{"compound": "beta-V2N", "space_group": "P-31m, No. 162", "method": "DFT (r2SCAN)", "mean V Bader volume [Å³]": 10.8, "mean N Bader volume [Å³]": 9.5}
{"compound": "hexagonal Zr3Ir2In3", "space_group": "P-62m, No. 189", "method": "DFT (r2SCAN)", "mean Zr Bader volume [Å³]": 14.2, "mean Ir Bader volume [Å³]": 24.4, "mean In Bader volume [Å³]": 23.3}
{"compound": "ZrNiCuIn", "space_group": "F-43m", "method": "DFT (r2SCAN)", "mean Zr Bader volume [Å³]": 14.0, "mean Ni Bader volume [Å³]": 15.9, "mean Cu Bader volume [Å³]": 14.9, "mean In Bader volume [Å³]": 18.3}
{"compound": "triclinic C10H10HgI2N4", "space_group": "P-1, No. 2", "method": "r²SCAN+rVV10", "mean Hg Bader volume [Å³]": 24.6, "mean C Bader volume [Å³]": 10.4, "mean N Bader volume [Å³]": 12.5, "mean H Bader volume [Å³]": 6.5, "mean I Bader volume [Å³]": 50.2}
{"compound": "monoclinic Ba6AsS2I3", "space_group": "C2/m, No. 12", "method": "r²SCAN+rVV10", "mean Ba Bader volume [Å³]": 30.0, "mean As Bader volume [Å³]": 46.0, "mean S Bader volume [Å³]": 37.5, "mean I Bader volume [Å³]": 51.3}
{"compound": "BaSrNiCu", "space_group": "R3m", "method": "r²SCAN+rVV10", "mean Ba Bader volume [Å³]": 39.4, "mean Sr Bader volume [Å³]": 38.3, "mean Ni Bader volume [Å³]": 24.3, "mean Cu Bader volume [Å³]": 23.2}
{"compound": "triclinic InCrF3", "space_group": "P-1, No. 2", "method": "r²SCAN+U+rVV10", "mean In Bader volume [Å³]": 25.3, "mean Cr Bader volume [Å³]": 11.2, "mean F Bader volume [Å³]": 13.6}
{"compound": "monoclinic SrTeS2", "space_group": "C2/c, No. 15", "method": "r²SCAN+rVV10", "mean Sr Bader volume [Å³]": 18.8, "mean Te Bader volume [Å³]": 34.1, "mean S Bader volume [Å³]": 29.7}
{"compound": "monoclinic Ba3Sr6Mg", "space_group": "P21/m, No. 11", "method": "DFT (r2SCAN)", "mean Ba Bader volume [Å³]": 56.2, "mean Sr Bader volume [Å³]": 54.0, "mean Mg Bader volume [Å³]": 69.6}
{"compound": "rhombohedral Au2SiBi", "space_group": "R-3m, No. 166", "method": "DFT (r2SCAN)", "mean Au Bader volume [Å³]": 23.1, "mean Si Bader volume [Å³]": 13.5, "mean Bi Bader volume [Å³]": 24.8}
{"compound": "PdAu6Zn5", "space_group": "Cmmm", "method": "DFT (r2SCAN)", "mean Pd Bader volume [Å³]": 15.8, "mean Au Bader volume [Å³]": 19.5, "mean Zn Bader volume [Å³]": 11.3}
{"compound": "cubic Fr2LiPuI6", "space_group": "Fm-3m, No. 225", "method": "r²SCAN+U", "mean Fr Bader volume [Å³]": 48.6, "mean Li Bader volume [Å³]": 4.3, "mean Pu Bader volume [Å³]": 22.6, "mean I Bader volume [Å³]": 54.1}
{"compound": "orthorhombic Ni5Pt3", "space_group": "Cmmm, No. 65", "method": "DFT (r2SCAN)", "mean Ni Bader volume [Å³]": 10.2, "mean Pt Bader volume [Å³]": 16.4}
{"compound": "orthorhombic La2Pt9Ga16", "space_group": "Immm, No. 71", "method": "DFT (r2SCAN)", "mean La Bader volume [Å³]": 21.5, "mean Pt Bader volume [Å³]": 22.8, "mean Ga Bader volume [Å³]": 13.7}
{"compound": "trigonal FrRb2Br3", "space_group": "P-3m1, No. 164", "method": "r²SCAN+rVV10", "mean Fr Bader volume [Å³]": 45.5, "mean Rb Bader volume [Å³]": 30.0, "mean Br Bader volume [Å³]": 48.7}
{"compound": "Hf2NiN", "space_group": "Cmcm", "method": "DFT (r2SCAN)", "mean Hf Bader volume [Å³]": 13.6, "mean Ni Bader volume [Å³]": 16.8, "mean N Bader volume [Å³]": 11.8}